First-principles data

r2SCAN predicts that a substitutional Ni impurity in diamond-cubic germanium [No. 227] (energetically preferred configuration in each charge state) (remark: the spin is unsure) has a lowest principal value of the elastic dipole (positive if it expands the crystal) (charge 0) of -6.9 eV, a middle principal value of the elastic dipole (positive if it expands the crystal) (charge 0) of -1.6 eV and a highest principal value of the elastic dipole (positive if it expands the crystal) (charge 0) of -1.6 eV.